DFT results

The reaction Mg-O-H* + SiMe3(NMe2) → Mg-O-SiMe3* + HNMe2 (next cycle's ligand exchange; following O-H* + MgCp2 → O-Mg(C5H5)* + CpH and then O-Mg(C5H5)* + H2O → O-Mg(OH)* + CpH; the grafted Mg is bonded to two O and one OH of the surface) on (101)-oriented alpha-cristobalite SiO2 with a silanol number of 4.9 OH/nm2 (all single silanols) (A_cell = 1.63 nm²) was studied in HSE06-D3(BJ)//r2SCAN+rVV10 (remark: r2SCAN+rVV10 missed its lab check on barriers; a higher saddle may lie on the way; other bonds change too; the reference surface relaxed to a lower form; the saddle covers only part of the step; the starting fragment isn't quite the equation's), where its reverse barrier from the adsorbed products equals 1.25 eV and its maximum rise in energy from any state to a later one on the full reaction and desorption profile equals 0.95 eV.